Calculated properties

[r2SCAN+rVV10] CsSe2Y (P63/mmc, #194): magnetic moment = 0.00 μB/atom